First-principles data

Crystal  Case  Functional  Remark  Result
clean TiN(100) surface  C atom (bonded to 3 H and C) of intact adsorbed EtSH, adsorption density 0.86 nm⁻²  r2SCAN ΔSCF on r2SCAN+rVV10 geometries  not checked against measurements  initial-state part of the C 1s shift (relative to C bonded to 3 H and C in gaseous EtSH, after adding the adsorbate-free surface's work function) 0.58 eV
Ru(0001)-p(2×2)-O (θ = 1/4, hcp sites)  C atom (bonded to 3 H and C) of intact adsorbed BuOH, adsorption density 0.99 nm⁻²  r2SCAN ΔSCF on r2SCAN+rVV10 geometries  not checked against measurements  initial-state part of the C 1s shift (relative to C bonded to 3 H and C in gaseous BuOH, after adding the adsorbate-free surface's work function) 0.82 eV
Mo(110) with one threefold-site O atom per two top-layer Mo atoms (2×1 periodicity)  C atom (in C6H15O3Si; bonded to 3 H and C; one of 3 alike) of reacted Si(OEt)4 (split into C6H15O3Si (on Mo and O) and C2H5O (on Mo)), adsorption density 0.89 nm⁻²  r2SCAN ΔSCF on r2SCAN+rVV10 geometries  not checked against measurements; other products may be lower  initial-state part of the C 1s shift (relative to C bonded to 3 H and C in gaseous Si(OEt)4, after adding the adsorbate-free surface's work function) 1.31 eV